Simulation summary

[r²SCAN+rVV10] orthorhombic Fr2ScTe3 (Cmcm, orthorhombic): visible transmittance T_vis at a film thickness of 10 nm = 84 %, spectral extent of optical hyperbolicity = 1.46 eV, ⟨ε2^inter⟩ (800–2500 nm) = 0.14
[HSE06] triclinic FrMn(HSO4)(SO4)·2H2O (P1, triclinic): calculated band-gap energy = 5.51 eV